With RPBE ΔSCF on r2SCAN+rVV10 geometries, we obtain for a surface Ni atom (bonded to 9 Ni, and to O and C of the adsorbate; 0.1 Å above the adsorbate-free surface's top heavy atom; one of 2 alike) beside reacted Mo(CO)6 (split into C5MoO5 (on Ni) and CO (on Ni)) on pristine nickel (111) substrate (θ = 1.20 nm⁻²) (remark: its lab check passed, but had no case like this; its calibration, in a metal, may not carry over; other products may be lower; about the mean of a spin-split line) an EB(Ni 2p3/2) (EF = 0, calibrated to one experimental line) of 851.85 eV.